According to r2SCAN+rVV10, the reaction Ru(dmbd)(CO)3 → Ru(dmbd)(CO)2* + CO* (Ru(dmbd)(CO)3 = tricarbonyl(2,3-dimethylbutadiene)ruthenium) at a full inhibitor layer of pyridine (bound by pyridine → pyridine*; 2.5 per nm²), less one molecule per cell, on bare Ru(0001) (1.57 nm² cell) (remark: not checked against measurements; an unconfirmed saddle) has a ΔE_TS (vs. separated reactants) of -3.79 eV and an activation barrier relative to the adsorbed state of 0.05 eV.
According to PBE0-D3(BJ) on r2SCAN+rVV10 geometries, the reaction Si-O + HCl → Si-Cl + H-O of one molecule with one Si-O bond in amorphous organosilicate dielectric (SiCOH) containing one -CH3 group per silicon atom (simulated as Si22C22O33H66) (lowest of all such bonds tested) (remark: barely checked against measurements; the glass is a bond-switching model; probably about 0.2 eV too low, to judge by coupled cluster on molecules) has an E_TS (vs. free gas + empty glass) of 0.81 eV.
At the r2SCAN+rVV10 level, the reaction O-[C4H12NSi]* + Hf(OiPr)4 → O-Hf(OiPr)3* + [C4H12NSi]OiPr (Hf(OiPr)4 = tetraisopropoxohafnium) at a full inhibitor layer of bis(dimethylamino)dimethylsilane (bound by SiMe2(NMe2)2 + H* → SiC4H12N* + C2H7N; 2.1 per nm²), less one molecule per cell, on non-crystalline SiO2 with 4.1 surface OH groups per square nanometer (1.45 nm² surface unit cell) (remark: not checked against measurements; an unconfirmed saddle; one patch of a glass that a learned potential made; the reference layer relaxed to a lower form; the slab has a lower form) shows a ΔE_TS (vs. separated reactants) of 0.38 eV.
At the r2SCAN+rVV10 level, the reaction O-[C4H12NSi]* + Ru(EtCp)2 → O-Ru(EtCp)* + [C4H12NSi]EtCp (Ru(EtCp)2 = bis(ethylcyclopentadienyl)ruthenium) at a full inhibitor layer of bis(dimethylamino)dimethylsilane (bound by SiMe2(NMe2)2 + H* → SiC4H12N* + C2H7N; 1.8 per nm²) on non-crystalline Al2O3 with 7.2 surface OH groups per square nanometer (1.11 nm² surface unit cell) (remark: not checked against measurements; from a constrained structure, not a true saddle; one patch of a glass that a learned potential made; the slab has a lower form) shows a ΔE_TS (vs. separated reactants) of 5.38 eV and an activation barrier relative to the adsorbed state of 6.09 eV.
At the rev-vdW-DF2//r2SCAN+rVV10 level, the reaction SiH(NMe2)3 → SiH(NMe2)2* + NMe2* (SiH(NMe2)3 = tris(dimethylamino)silane) at a full inhibitor layer of (dimethylamino)trimethylsilane (bound by SiMe3(NMe2) → SiC5H14N* + ½ H2; 2.0 per nm²) on clean W(110) (1.48 nm² surface unit cell) (remark: not checked against measurements; an unconfirmed saddle; other bonds change too; the inhibitors move aside, over an unknown barrier) shows a ΔE_TS (vs. separated reactants) of 0.97 eV, an activation barrier relative to the adsorbed state of 1.55 eV and an E_TS(inhibited) − E_TS(uninhibited), each at its best site of 2.70 eV.
According to optB88-vdW//r2SCAN+rVV10, the reaction Ru(tmm)(CO)3 → Ru(tmm)(CO)2* + CO* (Ru(tmm)(CO)3 = tricarbonyl(trimethylenemethane)ruthenium) at a full inhibitor layer of aniline (bound by aniline → C6H6N* + H*; 4.5 per nm²), less one molecule per cell, on clean (001) surface of C54-type TiSi2 (1.57 nm² surface unit cell) (remark: not checked against measurements; a spectator ligand has slipped on or left its metal; from a constrained structure, not a true saddle; other bonds change too; the inhibitors move aside, over an unknown barrier; the slab has a lower form; the top may be a constrained point on the way into the layer) has a ΔE_TS (vs. separated reactants) of 0.76 eV, an activation barrier relative to the adsorbed state of 1.59 eV and an E_TS(inhibited) − E_TS(uninhibited), each at its best site of 2.94 eV.
According to optB88-vdW//r2SCAN+rVV10, the reaction O-[C4H12NSi]* + Hf(NMe2)4 → O-Hf(NMe2)3* + [C4H12NSi]NMe2* (Hf(NMe2)4 = tetrakis(dimethylamido)hafnium) at a full inhibitor layer of bis(dimethylamino)dimethylsilane (bound by SiMe2(NMe2)2 + H* → SiC4H12N* + C2H7N; 2.3 per nm²) on hydroxylated monoclinic ZrO2(-111) with 4.5 bridging OH nm⁻² (1.33 nm² surface unit cell) (remark: not checked against measurements; from a constrained structure, not a true saddle; the reference layer relaxed to a lower form) has a ΔE_TS (vs. separated reactants) of 3.20 eV and an activation barrier relative to the adsorbed state of 3.97 eV.
At the optB88-vdW//r2SCAN+rVV10 level, the reaction Ru(tmm)(CO)3 → Ru(tmm)(CO)2* + CO* (Ru(tmm)(CO)3 = tricarbonyl(trimethylenemethane)ruthenium) at a full inhibitor layer of benzenethiol (bound by PhSH → C6H5S* + ½ H2; 5.4 per nm²) on clean Cu(111) (1.48 nm² surface unit cell) (remark: not checked against measurements; a surface atom is drawn up, over an unknown barrier; from a constrained structure, not a true saddle) shows a ΔE_TS (vs. separated reactants) of 2.21 eV, an activation barrier relative to the adsorbed state of 2.76 eV and an E_TS(inhibited) − E_TS(uninhibited), each at its best site of 2.25 eV.
At the ωB97M-V//r2SCAN+rVV10 level, the reaction [C3H7O]* + HfCp(NMe2)3 → NMe2* + [C3H7O]Hf(C5H5)(NMe2)2 (HfCp(NMe2)3 = (cyclopentadienyl)tris(dimethylamido)hafnium) at a full inhibitor layer of isopropanol (bound by iPrOH + OH* → C3H7O* + H2O; 5.0 per nm²), less one molecule per cell, on non-crystalline HfO2 with 6.7 surface OH groups per square nanometer (1.19 nm² surface unit cell) (remark: not checked against measurements; from a constrained structure, not a true saddle; one patch of a glass that a learned potential made) shows a ΔE_TS (vs. separated reactants) of 3.02 eV and an activation barrier relative to the adsorbed state of 3.83 eV.
According to r2SCAN+rVV10, the reaction Si-H + NH3 → Si-NH2 + H2 of one molecule with one Si-H bond in hydrogenated a-SiCN containing 39 atom % H (Si36N22C28H54 supercell) (for one reaction site picked to give a low-energy transition state, where H bonded to 1 Si is displaced from Si bonded to 2 H, 1 N and 1 C, breaking a 1.5 Å bond) (remark: barely checked against measurements; the glass is a bond-switching model; probably about 0.2 eV too low, to judge by coupled cluster on molecules; the highest of 2 saddles) has an E_TS (vs. free gas + empty glass) of 0.84 eV and an E_a (from the molecule's lowest state next to the bond) of 1.24 eV.
According to ωB97M-V//r2SCAN+rVV10, the reaction O-[C3H9Si]* + Hf(NMe2)4 → O-Hf(NMe2)3* + [C3H9Si]NMe2 (Hf(NMe2)4 = tetrakis(dimethylamido)hafnium) at a full inhibitor layer of (dimethylamino)trimethylsilane (bound by SiMe3(NMe2) + H* → SiC3H9* + C2H7N; 3.9 per nm²) on non-crystalline Ta2O5 with 4.7 surface OH groups per square nanometer (1.27 nm² surface unit cell) (remark: not checked against measurements; from a constrained structure, not a true saddle; one patch of a glass that a learned potential made; the slab has a lower form) has a ΔE_TS (vs. separated reactants) of 2.10 eV and an activation barrier relative to the adsorbed state of 2.91 eV.
At the optB88-vdW//r2SCAN+rVV10 level, the reaction Mo(PhEt)2 → Mo(PhEt)* + PhEt* (Mo(PhEt)2 = bis(ethylbenzene)molybdenum) at a full inhibitor layer of ethanol (bound by EtOH → C2H5O* + ½ H2; 6.7 per nm²), less one molecule per cell, on clean (100) surface of TiN (1.78 nm² surface unit cell) (remark: not checked against measurements; from a constrained structure, not a true saddle) shows a ΔE_TS (vs. separated reactants) of 2.49 eV, an activation barrier relative to the adsorbed state of 3.58 eV and an E_TS(inhibited) − E_TS(uninhibited), each at its best site of 2.66 eV.
At the PBE0-D3(BJ) on r2SCAN+rVV10 geometries level, the reaction Si-CH3 + HCl → Si-Cl + CH4 of one molecule with one Si-CH3 bond in amorphous carbon-doped silicon oxide (SiCOH) with a methyl/Si molar ratio of two thirds (represented by Si27C18O45H54) (lowest of all such bonds tested) (remark: barely checked against measurements; the glass is a bond-switching model; probably about 0.2 eV too low, to judge by coupled cluster on molecules) shows an E_TS (vs. free gas + empty glass) of 1.35 eV.
According to ωB97M-V//r2SCAN+rVV10, the reaction N-H* + HfCp(NMe2)3 → N-Hf(C5H5)(NMe2)2* + HNMe2 (HfCp(NMe2)3 = (cyclopentadienyl)tris(dimethylamido)hafnium) at a full inhibitor layer of 1,2,4-triazole (bound by triazole + NH2* → C2H2N3* + NH3; 3.4 per nm²) on a-Si3N4 with an areal density of 4.3 per nm² for NH2 and 4.3 per nm² for NH (1.16 nm² surface unit cell) (remark: not checked against measurements; an unconfirmed saddle; its edge-sharing tetrahedra may be unusually reactive; one patch of a glass that a learned potential made; the slab has a lower form) has a ΔE_TS (vs. separated reactants) of -0.36 eV, an activation barrier relative to the adsorbed state of 0.62 eV and an E_TS(inhibited) − E_TS(uninhibited), each at its best site of 0.18 eV.
According to optB88-vdW//r2SCAN+rVV10, the reaction MoCp2H2 → MoH(C5H5)2* + H* (MoCp2H2 = bis(cyclopentadienyl)dihydridomolybdenum) at a full inhibitor layer of acetic acid (bound by AcOH → C2H3O* + O* + ½ H2; 3.9 per nm²) on bare Mo(110) (1.54 nm² cell) (remark: not checked against measurements; a higher saddle may lie on the way; a spectator ligand has slipped on or left its metal) has a ΔE_TS (vs. separated reactants) of -0.11 eV, an activation barrier relative to the adsorbed state of 0.13 eV and an E_TS(inhibited) − E_TS(uninhibited), each at its best site of 2.65 eV.
According to PBE0-D3(BJ) on r2SCAN+rVV10 geometries, the reaction P=O + NH3 → P(NH2)-OH of one molecule with one P=O bond in BPSG dielectric containing three boron and two phosphorus atoms per 14 silicon atoms (represented by Si28B6P4O75) (at one representative 1.45 Å bond, attacked P with P–O bond lengths of 1.45, 1.56, 1.56 and 1.58 Å, double-bonded O bound to 1 P) (remark: barely checked against measurements; the glass is a bond-switching model; probably about 0.2 eV too low, to judge by coupled cluster on molecules) has an E_TS (vs. free gas + empty glass) of 1.50 eV.